DFT results

* clean W(110), reaction C2H5S* → C2H4 + SH* at a full inhibitor layer of diethyl disulfide (bound by Et2S2 → 2 C2H5S*; 2.7 per nm²), 1.48 nm² cell: transition-state theory on rev-vdW-DF2//r²SCAN+rVV10 (remark: r2SCAN+rVV10 missed its lab check on layers' densities and losses; with estimated vibrations) log10 of the forward rate constant in s⁻¹ at 250 °C 0.8
* clean Ru(0001), reaction C3H7ClSi* → C3H7* + ClSi* at a full inhibitor layer of trichloro(propyl)silane (bound by Si(nPr)Cl3 → SiC3H7Cl* + 2 Cl*; 1.3 per nm²), 1.57 nm² cell: transition-state theory on r²SCAN+rVV10 (remark: this method missed its lab check on layers' densities and losses; a higher saddle may lie on the way; an unconfirmed saddle; with estimated vibrations) log10 of the forward rate constant in s⁻¹ at 250 °C 5.7, log10(forward TOF / s⁻¹) at 250 °C, without the back reaction 5.7
* disordered RuO2 layer on Ru(0001), with 3.8 OH per nm² (a model of ruthenium's native oxide), reaction C2H3O2* → C2H3O* + O* at a full inhibitor layer of acetic acid (bound by AcOH + OH* → C2H3O2* + H2O; 3.8 per nm²), 1.57 nm² cell: transition-state theory on optB88-vdW//r²SCAN+rVV10 (remark: r2SCAN+rVV10 missed its lab check on layers' densities and losses; a lower path may exist; its electronic state is in doubt; one patch of a glass that a learned potential made; with estimated vibrations) log10 of the forward rate constant in s⁻¹ at 250 °C -5.2
* clean Cu(111), reaction C8H18O3P* → C8H17* + HO3P* at a full inhibitor layer of octylphosphonic acid (bound by OctPO3H2 → PC8H18O3* + ½ H2; 5.4 per nm²), 1.48 nm² cell: transition-state theory on optB88-vdW//r²SCAN+rVV10 (remark: r2SCAN+rVV10 missed its lab check on layers' densities and losses; a higher saddle may lie on the way; a surface atom is also pulled from its site; an unconfirmed saddle; other bonds change too; with estimated vibrations) log10 of the forward rate constant in s⁻¹ at 250 °C -10.4
* a-HfO₂ (6.7 OH/nm²), reaction C3H4F3S* → C3H3F3 + S* + H* at a full inhibitor layer of CF3C2H4SH (bound by CF3C2H4SH + OH* → C3H4SF3* + H2O; 3.3 per nm²), 1.19 nm² cell: transition-state theory on rev-vdW-DF2//r²SCAN+rVV10 (remark: r2SCAN+rVV10 missed its lab check on layers' densities and losses; one patch of a glass that a learned potential made; with estimated vibrations) log10 of the forward rate constant in s⁻¹ at 250 °C -4.3
* amorphous WO₃ surface bearing 4.1 OH groups per square nanometer, a model of the native oxide on W metal, reaction C4H10O3P* + H* → C4H10 + HO3P* at a full inhibitor layer of butylphosphonic acid (bound by BuPO3H2 + OH* → PC4H10O3* + H2O; 1.4 per nm²), 1.46 nm² cell: transition-state theory on rev-vdW-DF2//r²SCAN+rVV10 (remark: r2SCAN+rVV10 missed its lab check on layers' densities and losses; a lower path may exist; one patch of a glass that a learned potential made; with estimated vibrations) log10 of the forward rate constant in s⁻¹ at 250 °C -12.4